Relaxed structures from a DFT study of an adatom of S on free-standing monolayer InSe

They can include metastable forms and reference structures, such as a clean host or a free molecule. Learned potentials proposed many of the starting structures, and made any amorphous part.

A slab (In72SSe72), relaxed in HSE06:
145
Lattice="24.2335 0 0 -12.1167 20.9868 0 0 0 21" pbc="T T F"
Se 8.053 2.345 7.315
Se 12.095 2.341 7.277
Se 16.137 2.341 7.271
Se 20.178 2.344 7.29
Se -2.015 5.832 7.296
Se 10.077 5.84 7.304
Se 14.113 5.845 7.274
Se 18.16 5.844 7.27
Se -4.031 9.333 7.268
Se 0.014 9.309 7.316
Se 4.046 9.313 7.329
Se 8.076 9.331 7.328
Se 12.1 9.343 7.304
Se 16.139 9.345 7.277
Se -6.044 12.826 7.269
Se -2.002 12.818 7.291
Se 2.04 12.816 7.307
Se 6.077 12.83 7.329
Se 14.114 12.844 7.315
Se -4.027 16.319 7.298
Se 0.017 16.315 7.291
Se 4.064 16.323 7.317
Se -2.011 19.812 7.269
Se 2.02 19.815 7.268
Se 6.059 19.819 7.296
Se 4.018 2.304 7.417
Se 2.016 5.794 7.367
Se 6.044 5.813 7.351
Se 10.107 12.85 7.351
Se -8.083 16.336 7.371
Se 8.109 16.347 7.367
Se 12.132 16.359 7.416
Se -6.07 19.822 7.371
Se -0.01 2.27 7.509
Se -10.124 19.838 7.53
Se 10.147 19.863 7.51
In 8.113 0.006 8.545
In 12.122 0.003 8.519
In 16.145 0.009 8.526
In 14.118 3.51 8.523
In 18.151 3.514 8.53
In 12.103 7.006 8.547
In 16.138 7.008 8.523
In 20.184 7.003 8.525
In -6.056 10.49 8.519
In -2.015 10.484 8.544
In -4.026 13.979 8.541
In 0.016 13.985 8.549
In 16.17 13.96 8.545
In -2.001 17.487 8.541
In 2.031 17.493 8.544
In 20.143 0.04 8.59
In 6.052 3.491 8.623
In 10.087 3.506 8.552
In 22.156 3.525 8.591
In -0.009 6.984 8.588
In 4.032 6.99 8.602
In 8.069 6.997 8.58
In 2.026 10.488 8.571
In 6.058 10.496 8.582
In 10.093 10.504 8.58
In 14.126 10.502 8.552
In 4.049 13.991 8.571
In 8.081 14.004 8.602
In 12.122 14.004 8.623
In -6.027 17.473 8.59
In 6.066 17.506 8.589
In 2.018 3.496 8.682
In -10.075 17.472 8.694
In 10.1 17.494 8.682
In -8.05 20.979 8.694
In -12.102 20.98 8.872
In 8.196 0.006 11.334
In 12.14 0.006 11.318
In 16.11 0.016 11.324
In 14.111 3.517 11.321
In 18.124 3.53 11.33
In 12.102 7.007 11.346
In 16.128 7.012 11.321
In 20.16 7.03 11.324
In -2.014 10.483 11.343
In 18.184 10.473 11.317
In -8.021 13.889 11.334
In -4.008 13.96 11.342
In 0.021 13.981 11.347
In -1.975 17.481 11.342
In 2.033 17.493 11.343
In 20.044 0.054 11.374
In 6.043 3.482 11.425
In 10.09 3.509 11.351
In 22.095 3.603 11.375
In -0.017 6.996 11.39
In 4.031 6.997 11.401
In 8.068 6.997 11.38
In 2.026 10.491 11.369
In 6.057 10.496 11.38
In 10.094 10.505 11.38
In 14.124 10.498 11.351
In 4.046 13.99 11.37
In 8.075 14.002 11.401
In 12.125 14.017 11.425
In -5.968 17.438 11.383
In 6.051 17.508 11.391
In 1.982 3.502 11.475
In -9.997 17.344 11.492
In 10.077 17.523 11.476
In -7.9 20.976 11.491
In 24.069 0.096 11.693
Se 8.099 2.319 12.625
Se 12.112 2.333 12.583
Se 16.115 2.348 12.579
Se 20.107 2.385 12.632
Se 10.097 5.833 12.616
Se 14.122 5.84 12.587
Se -2.085 5.915 12.639
Se 18.142 5.861 12.579
Se -4.045 9.339 12.596
Se 0 9.337 12.618
Se 4.04 9.335 12.639
Se 8.078 9.33 12.632
Se 12.116 9.329 12.616
Se 16.154 9.334 12.583
Se -6.006 12.769 12.607
Se -1.992 12.808 12.6
Se 2.028 12.823 12.619
Se 6.055 12.824 12.639
Se 10.099 12.832 12.65
Se 14.16 12.816 12.625
Se -7.927 16.161 12.64
Se -3.955 16.277 12.619
Se 0.03 16.311 12.6
Se 4.032 16.322 12.619
Se -5.842 19.774 12.64
Se -1.943 19.807 12.607
Se 2.008 19.824 12.596
Se 5.952 19.839 12.639
Se 4.026 2.319 12.72
Se -0.153 2.546 12.703
Se 6.056 5.829 12.65
Se 2.009 5.862 12.673
Se 8.047 16.32 12.674
Se 12.124 16.345 12.719
Se 9.835 19.85 12.702
Se -9.269 19.345 13.099
S -11.078 20.383 13.732

A slab (In72SSe72, charge -1, net moment 1 μB), relaxed in HSE06:
145
Lattice="24.2335 0 0 -12.1167 20.9868 0 0 0 21" pbc="T T F"
Se 12.097 2.338 7.244
Se 14.121 5.844 7.244
Se 16.166 9.33 7.243
Se 14.155 12.822 7.245
Se -6.046 19.807 7.245
Se -2.017 19.811 7.243
Se 4.015 2.34 7.297
Se 8.056 2.337 7.254
Se 16.137 2.343 7.259
Se -2.019 5.79 7.342
Se 2.008 5.806 7.333
Se 6.04 5.837 7.283
Se 10.075 5.843 7.25
Se 18.181 5.832 7.267
Se -4.02 9.305 7.293
Se 0.012 9.308 7.308
Se 4.04 9.327 7.311
Se 8.063 9.341 7.283
Se 12.101 9.344 7.253
Se -6.037 12.814 7.269
Se -1.995 12.811 7.285
Se 2.043 12.826 7.308
Se 6.074 12.847 7.333
Se 10.079 12.843 7.296
Se -8.064 16.315 7.281
Se -4.018 16.31 7.269
Se 0.029 16.318 7.293
Se 4.073 16.343 7.343
Se 12.122 16.328 7.345
Se -10.099 19.814 7.346
Se 2.021 19.815 7.268
Se -0.02 2.301 7.389
Se 8.095 16.357 7.389
Se 20.184 2.274 7.469
Se 10.072 19.836 7.492
Se 6.103 19.859 7.469
In 4.079 0 8.525
In 8.086 -0.001 8.495
In 12.108 0.006 8.498
In 6.049 3.502 8.53
In 10.079 3.508 8.498
In 14.111 3.513 8.501
In 8.065 7.004 8.525
In 12.099 7.007 8.498
In 16.146 7.001 8.497
In -6.05 10.48 8.52
In -2.008 10.483 8.548
In 10.089 10.5 8.53
In 14.141 10.487 8.494
In -8.061 13.974 8.52
In -4.019 13.98 8.526
In 0.015 13.987 8.549
In 12.137 13.956 8.524
In -6.035 17.483 8.52
In -2.004 17.489 8.52
In 16.106 0.037 8.556
In 2.012 3.483 8.605
In 18.119 3.523 8.555
In -0.005 6.985 8.58
In 4.031 6.993 8.563
In 20.189 6.98 8.562
In 2.022 10.492 8.562
In 6.057 10.502 8.563
In 4.046 14.001 8.58
In 8.088 14.006 8.605
In -10.063 17.469 8.576
In 2.031 17.502 8.563
In 22.212 3.49 8.652
In 6.065 17.495 8.653
In 10.127 17.471 8.658
In -12.086 20.972 8.659
In 8.091 20.98 8.825
In 8.104 0.003 11.295
In 12.073 0.014 11.298
In 16.002 0.058 11.342
In 6.051 3.504 11.332
In 10.071 3.514 11.299
In 14.083 3.528 11.303
In 18.049 3.601 11.342
In 8.064 7.004 11.327
In 12.09 7.01 11.299
In 16.122 7.026 11.298
In -6.049 10.478 11.322
In -2.008 10.486 11.35
In 10.088 10.497 11.332
In 14.147 10.468 11.295
In 12.181 13.885 11.316
In -8.042 13.955 11.324
In -4.012 13.976 11.327
In 0.012 13.986 11.35
In -6.009 17.476 11.324
In -2.001 17.489 11.322
In -7.956 20.984 11.317
In 1.996 3.463 11.412
In 22.178 3.487 11.45
In -0.007 6.988 11.381
In 4.029 6.989 11.365
In 20.18 6.989 11.367
In 2.022 10.492 11.363
In 6.059 10.506 11.365
In 4.042 14.001 11.381
In 8.096 14.03 11.411
In -10.008 17.436 11.375
In 2.018 17.505 11.367
In 10.219 17.347 11.459
In 6.049 17.526 11.45
In -11.935 20.954 11.46
In 20.03 0.093 11.649
Se 4.062 2.312 12.607
Se 8.075 2.329 12.563
Se 12.077 2.345 12.555
Se 16.066 2.384 12.606
Se -2.029 5.848 12.649
Se 2.015 5.815 12.631
Se 6.061 5.828 12.598
Se 10.086 5.836 12.566
Se 14.105 5.857 12.555
Se 18.11 5.909 12.612
Se -4.035 9.33 12.597
Se 0.005 9.327 12.62
Se 4.042 9.326 12.615
Se 8.081 9.326 12.598
Se 12.118 9.331 12.562
Se 16.152 9.332 12.573
Se -6.025 12.802 12.58
Se -2.005 12.817 12.6
Se 2.022 12.821 12.62
Se 6.069 12.837 12.631
Se 10.126 12.815 12.606
Se 14.195 12.761 12.588
Se 12.267 16.152 12.625
Se -7.988 16.271 12.6
Se -4.003 16.306 12.58
Se -0.001 16.319 12.597
Se 4.018 16.322 12.65
Se -9.877 19.776 12.624
Se -5.975 19.803 12.588
Se -2.026 19.822 12.573
Se 1.917 19.838 12.613
Se -0.025 2.288 12.7
Se 20.032 2.537 12.669
Se 8.105 16.367 12.698
Se 5.796 19.859 12.671
S 10.966 19.319 12.899
Se 9.217 20.317 13.757

A slab (In72SSe72, charge -1, net moment 1 μB), relaxed in HSE06:
145
Lattice="24.2335 0 0 -12.1167 20.9868 0 0 0 21" pbc="T T F"
Se 4.005 2.335 7.21
Se 8.051 2.331 7.176
Se 12.1 2.333 7.166
Se 16.151 2.346 7.17
Se 2.01 5.81 7.25
Se 6.039 5.831 7.202
Se 10.076 5.835 7.172
Se 14.126 5.837 7.163
Se 18.187 5.822 7.199
Se -4.02 9.314 7.208
Se 0.016 9.319 7.225
Se 4.046 9.332 7.228
Se 8.066 9.335 7.205
Se 12.105 9.335 7.176
Se 16.17 9.322 7.168
Se -6.041 12.813 7.193
Se -1.996 12.816 7.205
Se 2.046 12.83 7.227
Se 10.079 12.834 7.213
Se 14.152 12.818 7.171
Se -8.067 16.304 7.192
Se -4.023 16.31 7.186
Se 0.024 16.318 7.208
Se -10.099 19.789 7.229
Se -6.061 19.805 7.167
Se -2.03 19.812 7.168
Se 2.003 19.809 7.171
Se -0.032 2.314 7.288
Se 20.207 2.294 7.336
Se -2.014 5.807 7.254
Se 6.083 12.853 7.252
Se 4.077 16.335 7.255
Se 12.09 16.34 7.319
Se 6.067 19.826 7.312
Se 8.138 16.372 7.373
Se 10.068 19.826 7.395
In 16.115 0.02 8.442
In 6.033 3.491 8.447
In 10.078 3.496 8.419
In 14.126 3.501 8.416
In 8.064 6.996 8.444
In 12.105 6.996 8.418
In 16.154 6.988 8.424
In -6.049 10.48 8.441
In 14.145 10.483 8.417
In -8.067 13.979 8.445
In -4.023 13.983 8.446
In -6.049 17.48 8.436
In -2.009 17.488 8.437
In -8.079 20.972 8.439
In -4.052 20.978 8.422
In -0.012 20.984 8.419
In 1.991 3.471 8.515
In 18.157 3.494 8.476
In -0.003 6.989 8.495
In 4.03 6.993 8.478
In 20.197 6.984 8.478
In -2.008 10.486 8.467
In 2.027 10.497 8.48
In 6.063 10.509 8.48
In 10.093 10.499 8.45
In 0.016 13.99 8.466
In 4.054 14.005 8.501
In 8.099 14.007 8.537
In 12.129 13.957 8.451
In -10.063 17.476 8.496
In 2.036 17.5 8.471
In 22.214 3.491 8.565
In 6.066 17.508 8.569
In -12.09 20.968 8.609
In 10.139 17.542 8.684
In 8.059 20.977 8.712
In 12.076 0.003 11.217
In 16.049 0.044 11.226
In 6.03 3.488 11.246
In 10.07 3.498 11.216
In 14.105 3.512 11.215
In 8.062 6.992 11.242
In 12.098 6.993 11.215
In 16.145 6.996 11.222
In 14.161 10.449 11.215
In -6.048 10.481 11.24
In 10.093 10.489 11.249
In 12.186 13.864 11.235
In -8.053 13.969 11.247
In -4.018 13.985 11.244
In -6.031 17.48 11.237
In -2.007 17.491 11.236
In -8.078 20.967 11.23
In -4.057 20.98 11.22
In 1.978 3.459 11.318
In 18.126 3.533 11.267
In 0.002 7 11.293
In 4.028 6.993 11.277
In 20.188 6.996 11.278
In -2.007 10.493 11.266
In 2.029 10.503 11.278
In 6.064 10.511 11.279
In 0.016 13.995 11.264
In 4.056 14.014 11.299
In 8.11 14.029 11.336
In -10.03 17.465 11.291
In 2.031 17.509 11.274
In 22.196 3.508 11.364
In 6.077 17.557 11.365
In 11.887 20.927 11.449
In 10.265 17.422 11.509
In 20.317 0.031 11.567
Se 4.042 2.305 12.514
Se 8.065 2.325 12.478
Se 12.085 2.339 12.466
Se 16.09 2.368 12.502
Se 2.021 5.828 12.538
Se 6.057 5.819 12.507
Se 10.087 5.825 12.479
Se 14.113 5.842 12.472
Se 18.138 5.873 12.516
Se -4.034 9.339 12.514
Se 0.01 9.344 12.533
Se 4.047 9.332 12.527
Se 8.081 9.316 12.509
Se 12.124 9.315 12.476
Se 16.167 9.31 12.49
Se 14.205 12.737 12.508
Se -6.029 12.809 12.494
Se -2.005 12.827 12.512
Se 2.027 12.833 12.532
Se 10.132 12.794 12.533
Se -8.003 16.285 12.519
Se -4.012 16.315 12.492
Se 0.002 16.329 12.505
Se -10.052 19.811 12.488
Se -6.045 19.808 12.489
Se -2.045 19.824 12.482
Se 1.939 19.842 12.51
Se 5.879 19.904 12.518
Se -0.024 2.345 12.63
Se 20.11 2.486 12.604
Se -2.023 5.878 12.562
Se 6.072 12.834 12.551
Se 12.309 16.106 12.556
Se 4.031 16.336 12.556
Se 8.105 16.352 12.617
S 10.944 19.204 13.194
Se 8.982 19.941 13.837

A slab (In72SSe72, charge -2), relaxed in HSE06:
145
Lattice="24.2335 0 0 -12.1167 20.9868 0 0 0 21" pbc="T T F"
Se -0.038 2.328 7.125
Se 3.999 2.328 7.104
Se 8.051 2.33 7.079
Se 12.104 2.332 7.074
Se 16.162 2.342 7.079
Se -2.014 5.822 7.139
Se 2.016 5.829 7.126
Se 6.042 5.83 7.094
Se 10.08 5.832 7.075
Se 14.129 5.834 7.066
Se 18.188 5.824 7.098
Se -4.023 9.328 7.1
Se 0.017 9.338 7.112
Se 4.052 9.346 7.118
Se 8.07 9.337 7.108
Se 12.106 9.334 7.084
Se 16.169 9.324 7.07
Se -6.049 12.823 7.098
Se -1.999 12.829 7.103
Se 2.051 12.844 7.127
Se 10.08 12.84 7.127
Se 14.145 12.825 7.082
Se -8.079 16.307 7.099
Se -4.028 16.318 7.086
Se 0.024 16.327 7.109
Se -10.103 19.783 7.071
Se -6.071 19.812 7.079
Se -2.036 19.819 7.076
Se 2 19.813 7.075
Se 20.218 2.294 7.192
Se 6.093 12.868 7.158
Se 4.086 16.343 7.162
Se 6.066 19.826 7.188
Se 8.175 16.403 7.349
Se 12.056 16.367 7.296
Se 10.078 19.852 7.371
In 16.14 0.004 8.348
In 6.018 3.483 8.34
In 10.078 3.491 8.322
In 14.142 3.492 8.321
In 8.062 6.993 8.341
In 12.11 6.992 8.322
In 16.162 6.985 8.324
In -6.05 10.487 8.34
In 14.145 10.489 8.322
In -4.028 13.993 8.345
In -6.062 17.486 8.337
In -2.012 17.493 8.339
In -8.131 20.953 8.336
In -4.065 20.977 8.331
In -0.009 20.981 8.327
In 1.956 3.468 8.376
In 18.2 3.475 8.363
In 22.221 3.474 8.433
In -4.032 6.988 8.365
In -0.002 6.997 8.373
In 4.029 6.999 8.362
In -2.008 10.495 8.358
In 2.03 10.507 8.37
In 6.067 10.522 8.376
In 10.095 10.506 8.358
In -8.075 13.992 8.356
In 0.018 14 8.364
In 4.062 14.02 8.407
In 12.125 13.973 8.374
In -10.069 17.52 8.405
In 2.045 17.507 8.373
In 8.107 14.025 8.46
In 6.074 17.541 8.49
In 0.088 0.02 8.617
In 20.146 0.012 8.709
In 10.142 17.626 8.714
In 16.12 0.014 11.138
In 6.011 3.474 11.137
In 10.071 3.487 11.12
In 14.13 3.496 11.118
In 8.059 6.983 11.139
In 12.107 6.981 11.119
In 16.161 6.98 11.121
In 14.169 10.441 11.118
In -6.049 10.488 11.139
In -4.024 13.996 11.144
In -6.049 17.488 11.138
In -2.012 17.497 11.138
In -8.201 20.944 11.135
In -4.09 20.977 11.128
In -0.031 20.983 11.124
In 1.948 3.449 11.179
In -2.016 3.527 11.246
In 18.181 3.488 11.159
In -4.041 7.002 11.164
In 0.01 7.013 11.171
In 4.025 6.996 11.159
In -2.007 10.501 11.157
In 2.032 10.514 11.168
In 6.064 10.514 11.175
In 10.095 10.485 11.156
In 12.188 13.851 11.151
In -8.064 13.982 11.157
In 0.017 14.004 11.162
In 4.064 14.027 11.205
In -10.058 17.501 11.205
In 2.042 17.514 11.177
In 8.112 14.028 11.256
In 6.093 17.586 11.29
In 11.557 20.897 11.458
In 20.63 0.024 11.583
In 10.271 17.447 11.565
Se 4.015 2.305 12.39
Se 8.056 2.327 12.377
Se 12.094 2.338 12.366
Se 16.118 2.359 12.394
Se 2.024 5.836 12.409
Se 6.05 5.814 12.395
Se 10.088 5.819 12.377
Se 14.123 5.832 12.371
Se -2.014 5.91 12.442
Se 18.156 5.854 12.398
Se -4.033 9.348 12.406
Se 4.046 9.334 12.416
Se 8.078 9.307 12.405
Se 12.129 9.303 12.377
Se 16.177 9.298 12.388
Se 0.014 9.357 12.419
Se 14.213 12.718 12.419
Se -6.031 12.815 12.394
Se -2.007 12.836 12.405
Se 2.027 12.84 12.428
Se -8.013 16.295 12.422
Se -4.02 16.325 12.392
Se 0.001 16.336 12.404
Se -10.175 19.821 12.405
Se -6.098 19.82 12.374
Se -2.057 19.829 12.381
Se 1.957 19.846 12.408
Se 5.956 19.918 12.421
Se -0.019 2.394 12.531
Se 20.163 2.508 12.533
Se 6.066 12.823 12.458
Se 10.132 12.777 12.452
Se 12.347 16.067 12.484
Se 4.031 16.34 12.464
Se 8.07 16.316 12.56
S 10.873 19.02 13.44
Se 8.873 19.749 13.934

A slab (In72SSe72, charge +1, net moment 1 μB), relaxed in rev-vdW-DF2:
145
Lattice="24.2958 0 0 -12.1479 21.0408 0 0 0 21" pbc="T T F"
Se 4.035 2.347 7.33
Se 8.08 2.343 7.314
Se 12.126 2.347 7.299
Se 16.171 2.354 7.285
Se 6.061 5.852 7.33
Se 10.101 5.858 7.303
Se 14.153 5.859 7.3
Se 18.22 5.851 7.333
Se -4.032 9.34 7.338
Se 0.013 9.339 7.348
Se 8.087 9.359 7.331
Se 12.134 9.365 7.314
Se 16.204 9.358 7.304
Se -6.053 12.849 7.316
Se -2.005 12.846 7.327
Se 2.042 12.853 7.347
Se 10.109 12.866 7.331
Se 14.193 12.854 7.296
Se -8.078 16.353 7.317
Se -4.031 16.351 7.315
Se 0.018 16.355 7.336
Se -6.061 19.856 7.295
Se -2.027 19.862 7.303
Se 2.019 19.871 7.331
Se -0.004 2.313 7.395
Se 20.238 2.32 7.419
Se -2.017 5.823 7.375
Se 2.023 5.823 7.375
Se 4.053 9.349 7.352
Se 6.092 12.87 7.373
Se 4.073 16.369 7.374
Se 8.118 16.38 7.394
Se 12.166 16.364 7.365
Se -10.114 19.858 7.366
Se 6.086 19.889 7.416
Se 10.121 19.873 7.411
In 4.092 0.005 8.596
In 8.1 0 8.589
In 12.125 0.014 8.589
In 16.161 0.042 8.608
In 6.066 3.516 8.617
In 10.104 3.523 8.592
In 14.144 3.523 8.587
In 18.166 3.518 8.609
In -4.05 7.012 8.631
In 4.053 7.013 8.644
In 8.088 7.019 8.617
In 12.125 7.022 8.593
In 16.174 7.026 8.591
In -6.067 10.515 8.608
In -2.01 10.517 8.629
In 2.032 10.516 8.643
In 6.075 10.518 8.644
In 10.112 10.522 8.618
In 14.173 10.519 8.59
In -8.08 14.012 8.604
In -4.031 14.016 8.612
In 0.01 14.016 8.628
In 12.165 13.988 8.596
In -10.079 17.508 8.638
In -6.051 17.525 8.604
In -2.016 17.53 8.606
In 2.026 17.535 8.629
In -2.019 3.502 8.676
In 2.033 3.493 8.669
In 0.009 7.014 8.652
In 4.054 14.019 8.65
In 8.114 14.026 8.669
In 6.081 17.533 8.674
In 10.156 17.523 8.657
In -12.124 21.018 8.659
In 8.112 21.032 8.698
In 4.163 0.007 11.394
In 8.116 0.003 11.396
In 12.098 0.021 11.397
In 16.063 0.068 11.409
In 6.066 3.519 11.425
In 10.095 3.529 11.399
In 14.115 3.54 11.394
In 18.094 3.59 11.411
In 8.085 7.021 11.425
In 12.115 7.026 11.4
In 16.154 7.047 11.399
In 20.239 7.011 11.441
In -6.065 10.51 11.415
In -2.009 10.516 11.437
In 2.032 10.516 11.449
In 10.109 10.521 11.425
In 14.178 10.504 11.398
In 12.198 13.925 11.395
In -8.065 13.996 11.413
In -4.025 14.013 11.418
In 0.011 14.015 11.435
In -10.03 17.48 11.441
In -6.029 17.52 11.412
In -2.011 17.531 11.413
In 2.023 17.541 11.439
In 20.067 0.104 11.504
In 2.017 3.473 11.483
In 22.255 3.496 11.478
In 0.007 7.013 11.459
In 4.049 7.009 11.452
In 6.078 10.523 11.452
In 4.054 14.022 11.458
In 8.123 14.05 11.481
In 10.246 17.392 11.467
In 6.076 17.555 11.477
In -11.965 21.005 11.468
Se 4.068 2.316 12.732
Se 8.092 2.336 12.692
Se 12.112 2.354 12.688
Se 16.116 2.384 12.724
Se 20.12 2.478 12.723
Se -2.029 5.842 12.737
Se 2.022 5.823 12.744
Se 6.076 5.843 12.732
Se 10.11 5.852 12.708
Se 14.14 5.867 12.689
Se 18.17 5.899 12.708
Se -4.043 9.348 12.714
Se 0.007 9.349 12.742
Se 4.053 9.349 12.742
Se 8.101 9.35 12.732
Se 12.146 9.358 12.693
Se 16.194 9.36 12.703
Se -6.045 12.84 12.709
Se 14.217 12.817 12.713
Se -2.011 12.851 12.727
Se 2.031 12.855 12.741
Se 6.091 12.872 12.744
Se 10.151 12.853 12.732
Se 12.274 16.227 12.727
Se -8.022 16.321 12.725
Se -4.018 16.35 12.708
Se 0.006 16.361 12.713
Se 4.05 16.371 12.734
Se -9.941 19.832 12.726
Se -6.015 19.854 12.712
Se -2.033 19.87 12.701
Se 1.953 19.889 12.705
Se 5.89 19.911 12.724
Se -0.034 2.273 12.773
Se 8.137 16.426 12.771
S 11.017 19.355 13.044
Se 9.201 20.405 13.715

A slab (In72SSe72), relaxed in rev-vdW-DF2:
145
Lattice="24.2958 0 0 -12.1479 21.0408 0 0 0 21" pbc="T T F"
Se 8.078 2.343 7.225
Se 12.129 2.344 7.217
Se 16.178 2.348 7.225
Se 18.228 5.846 7.236
Se 10.101 5.858 7.222
Se 14.157 5.858 7.215
Se 12.132 9.367 7.224
Se 16.208 9.354 7.212
Se -6.051 12.846 7.238
Se 14.193 12.854 7.21
Se -8.082 16.356 7.246
Se -4.027 16.352 7.24
Se -6.058 19.856 7.212
Se -2.02 19.861 7.215
Se 2.027 19.865 7.239
Se -0.019 2.309 7.347
Se 4.025 2.349 7.262
Se -2.024 5.805 7.309
Se 2.014 5.821 7.302
Se 6.056 5.852 7.254
Se -4.03 9.328 7.263
Se 0.012 9.332 7.277
Se 4.051 9.35 7.281
Se 8.083 9.364 7.254
Se -2 12.844 7.255
Se 2.047 12.858 7.278
Se 6.089 12.879 7.303
Se 10.102 12.874 7.262
Se 0.03 16.361 7.266
Se 4.083 16.385 7.311
Se 8.113 16.395 7.348
Se 12.155 16.37 7.304
Se -10.123 19.863 7.304
Se 20.238 2.278 7.436
Se 6.122 19.909 7.437
Se 10.097 19.887 7.438
In 4.092 0.001 8.522
In 8.108 -0.002 8.502
In 12.141 0.005 8.507
In 6.064 3.511 8.536
In 10.106 3.516 8.507
In 14.149 3.521 8.508
In 8.086 7.021 8.534
In 12.131 7.024 8.506
In 16.189 7.018 8.504
In -6.066 10.506 8.526
In 10.115 10.527 8.536
In 14.178 10.514 8.5
In -8.082 14.01 8.523
In -4.029 14.016 8.533
In 12.168 13.991 8.522
In -6.05 17.528 8.525
In -2.009 17.535 8.528
In 16.149 0.039 8.562
In 2.017 3.49 8.607
In 18.163 3.531 8.56
In -0.005 7.003 8.584
In 4.042 7.01 8.569
In 20.24 6.996 8.567
In -2.014 10.51 8.554
In 2.027 10.519 8.568
In 6.073 10.528 8.569
In 0.014 14.023 8.556
In 4.056 14.037 8.586
In 8.109 14.042 8.608
In -10.087 17.514 8.573
In 2.036 17.548 8.571
In 10.152 17.517 8.644
In -12.117 21.024 8.643
In 22.271 3.498 8.654
In 6.081 17.538 8.655
In 8.118 21.031 8.822
In 4.174 -0.002 11.318
In 8.126 0.002 11.307
In 12.105 0.013 11.312
In 6.063 3.514 11.343
In 10.096 3.523 11.312
In 14.118 3.538 11.315
In 8.083 7.023 11.34
In 12.12 7.029 11.311
In 16.164 7.046 11.309
In -6.065 10.504 11.332
In 10.111 10.526 11.342
In 14.184 10.498 11.305
In 12.211 13.922 11.318
In -8.064 13.992 11.332
In -4.023 14.012 11.338
In -6.026 17.522 11.333
In -2.005 17.535 11.335
In 16.048 0.058 11.353
In 1.994 3.463 11.419
In 18.095 3.609 11.351
In -0.008 7.004 11.39
In 4.038 7.004 11.376
In 20.232 7.003 11.377
In -2.013 10.512 11.36
In 2.027 10.519 11.374
In 6.075 10.534 11.376
In 0.013 14.022 11.362
In 4.053 14.039 11.392
In 8.12 14.073 11.42
In -10.034 17.483 11.376
In 2.027 17.552 11.38
In -11.968 21.002 11.449
In 22.233 3.492 11.456
In 10.242 17.398 11.45
In 6.067 17.573 11.458
In 20.1 0.088 11.649
Se 4.069 2.316 12.649
Se 8.093 2.334 12.609
Se 12.107 2.351 12.603
Se 6.075 5.843 12.646
Se 10.111 5.852 12.615
Se 14.141 5.874 12.601
Se -4.046 9.351 12.641
Se 8.101 9.351 12.646
Se 12.148 9.359 12.607
Se 16.193 9.358 12.62
Se -6.042 12.836 12.624
Se -2.01 12.849 12.646
Se 14.228 12.798 12.631
Se 10.153 12.852 12.649
Se -8.013 16.315 12.642
Se -4.014 16.348 12.626
Se 0.002 16.361 12.644
Se -5.993 19.854 12.632
Se -2.031 19.873 12.622
Se -0.033 2.28 12.741
Se 16.108 2.39 12.652
Se 20.083 2.54 12.711
Se 2.017 5.824 12.673
Se -2.034 5.859 12.693
Se 18.155 5.924 12.658
Se 0.005 9.349 12.665
Se 4.052 9.349 12.66
Se 2.029 12.854 12.666
Se 6.087 12.873 12.675
Se 12.294 16.198 12.657
Se 4.032 16.366 12.696
Se 8.129 16.42 12.743
Se -9.902 19.829 12.657
Se 1.925 19.891 12.661
Se 5.822 19.912 12.711
S 11.019 19.354 12.936
Se 9.256 20.39 13.79
